Calculated properties

compound	symmetry	case	theory	remark	result	experiment
VSnSe4	P2/m, No. 10	-	r2SCAN+D3(BJ)	-	volume 23.3 Å³/atom	-
Sc2ZrO	Cmmm, No. 65	neutral missing Sc atom (VSc), cell size N_atoms = 36	HSE06	-	density of states within about 0.4 eV of the Fermi level 0.666 states/eV per atom	-
Mn2Cr3AlSe8	R-3m	-	HSE06	-	volume 21.8 Å³/atom	-
Heusler-type trimanganese silicide	-	Cd-on-Mn substitution (CdMn) (next to 4 Mn and 4 Si), on 1 of 24 sublattice sites	r2SCAN	doubtful: the run may have ended in a false, metastable or unconverged electronic or spin state	density of states within about 0.4 eV of the Fermi level 0.623 states/eV per atom; spin polarisation near the Fermi level -6.04 %; net spin moment of the cell 47.37 μB; largest spin moment on one atom 3.125 μB	-
MgCoCrS4	Imma	Nb substituting for Cr, 1 in 4	r2SCAN	-	substitution energy 0.63 eV	-
ordered InP0.625As0.375	P3m1, No. 156	-	r2SCAN	-	calculated widest gap near the Fermi level 0.635 eV; calculated gap between filled and empty levels 0.635 eV	-
perovskite zinc metagermanate	Pnma, No. 62	Mg-on-Ge substitution (MgGe), on 1 of 8 sublattice sites	HSE06	-	calculated widest gap near the Fermi level 3.401 eV; calculated gap between filled and empty levels 0.435 eV; net spin moment of the cell 2 μB; largest spin moment on one atom 0.257 μB	-
Ag2Sn3Se8	C2/m	(110) surface, 13.0 Å film	r2SCAN	-	calculated band gap 0.85 eV	-
(11-20)-oriented CoRhF6 surface	R-3, No. 148	7.4 Å thick film	r2SCAN	-	ionization energy 7.72 eV	-
zinc orthosilicate phase II	-	Re-on-Si substitution (ReSi), on 1 of 4 sublattice sites	HSE06	-	calculated widest gap near the Fermi level 3.142 eV; calculated gap between filled and empty levels 0.674 eV; net spin moment of the cell 1 μB; largest spin moment on one atom 0.513 μB	undoped Zn2SiO4 (willemite, R-3): band gap = 5.4 eV
Ba2Ag4Zn3Ga	P-4m2, No. 115	neutral missing Ag atom (VAg) (site 1 of 3), 30 atoms per supercell, pure elements as reference	PBEsol	-	defect formation energy 0.64 eV	-
AuCu4	Immm, No. 71	neutral Au-on-Cu antisite defect (AuCu) (next to 1 Au and 11 Cu), 35-atom simulation cell, Cu-rich chemical potentials	r2SCAN+SOC	doubtful: it includes the strain energy of another functional's geometry	defect formation energy -0.08 eV	-